DFT results

[PET-MAD-S 1.6 (machine-learned potential)] Cd2Hg2S3Se3Zn2 [Cm, No. 8]: volume = 25.2 Å³/atom
[HSE06] I2O4Pb3Te(010) slab [Amm2, No. 38], d_slab = 11.4 Å: theoretical band gap = 2.97 eV
[rev-vdW-DF2] Sc3IrRh2Sn3 [P-62m]: density of states within about 0.2 eV of the Fermi level = 0.665 states/eV per atom
[PBEsol] InZr5(100) slab [Cmmm, No. 65], d_slab = 4.4 Å: surface energy = 1.58 J/m2